compound	case	method	remark	activation energy for Ru vacancy migration along [2-1-10] [eV]	activation energy for Ru vacancy migration along [01-10] [eV]	ruthenium self-interstitial migration barrier, [2-1-10] direction [eV]	ruthenium self-interstitial migration barrier, [01-10] direction [eV]
Ru self-diffusion along the coincidence interface of Ru(0001) with Ti-terminated TiN(111)	surface cell ratio 16:13, misorientation 13.9°, ε1 = 0.3% and ε2 = 0.3% in TiN	PBEsol	the same calculation in r2SCAN missed its lab check; an idealized interface	2.38	2.38	1.52	1.52